DFT results

LiPdH (space group P4/mmm, tetragonal) by DFT-LDA => formation energy -0.50 eV/atom